harmonic transition-state theory on r²SCAN+rVV10//rev-vdW-DF2 gives the reaction Rh(C2H4)2(acac)* → Rh(C2H4)(acac)* + C2H4* on Rh(111) precovered with 5.1 C2H5 per nm² (1.57 nm² cell, acac: acetylacetonate) (remark: the same calculation in rev-vdW-DF2 missed its lab check on clean surfaces' barriers; the barrier may be too high, as the path starts above the reactants' lowest state; no saddle, and the path may rise further; the slab's lower magnetic state isn't used; may be too fast, as any rise to the separated fragments isn't counted) a log10 of the forward rate constant in s⁻¹ (200 °C) of -0.3, a log10 of the forward rate constant in s⁻¹ (300 °C) of 1.9, a log10 of the forward rate constant in s⁻¹ (400 °C) of 3.4 and a log10 of the reaction probability per collision from the gas (300 °C, if the layer doesn't block it) of -9.5.
harmonic transition-state theory on r²SCAN+rVV10//rev-vdW-DF2 predicts that the reaction SiHCl3* → SiHCl2* + Cl* on Si-terminated CoSi2(111) precovered with 9.0 Cl per nm² (1.12 nm² cell) (remark: the same calculation in rev-vdW-DF2 missed its lab check on clean surfaces' barriers; the surface itself rearranges; the barrier may be too high, as the path starts above the reactants' lowest state; the saddle has no imaginary mode on a rigid slab; may include a further rebuilding of the surface; the saddle is mainly another motion than the bond's breaking) has a log10 of the forward rate constant in s⁻¹ (200 °C) of -24.7, a log10 of the forward rate constant in s⁻¹ (300 °C) of -18.3 and a log10 of the forward rate constant in s⁻¹ (400 °C) of -13.8.